MnSiN2 (space group P63/mmc, no. 194)
functional: HSE06
remark: not the ground state; without LO-TO splitting
maximum zone-center phonon frequency (no LO-TO splitting): 999 cm⁻¹